DFT results

r2SCAN+rVV10 run on trigonal Ni(BrO4)2·6H2O (space group P-3) finished: gap slope with pressure = -59.4 meV/GPa, calculated gap slope with log volume = 1.49 eV, calculated least direct gap slope with log volume = 1.50 eV, log moment slope with log volume = -0.01, hydrostatic bulk modulus = 25.1 GPa
r²SCAN run on tetragonal ScRh5Ga4 (space group P4/mmm) (remark: metallic, and in good metals electrons carry most of the heat) finished: bulk over shear modulus = 3.06, longitudinal sound speed = 5.32 km/s, transverse sound speed = 2.54 km/s, mean sound speed = 2.86 km/s, Debye temperature = 352 K, minimum lattice thermal conductivity = 0.99 W/(m K)